formula  space group  case  method  remark  isotropic ¹³⁹La hyperfine coupling a [MHz]  axial ¹³⁹La hyperfine coupling b (A∥ = a + 2b) [MHz]
hexagonal La2O3  P-3m1  F on O's site next to Si on La's site, charge +1, spin 1/2, on the O site with 6 La at a mean 2.73 Å, about C1 symmetry, nucleus: La with 7 O at 2.40 to 2.86 Å, 3.8 Å from the atom with the most spin  DD-PBE0 on HSE06 geometries  hardly checked against measurements for such a metal; this charge is never the stable one; the cell is far too small for this state; the orbital term is left out, and may be large; the isotropic part lacks core polarization  33.5  10.9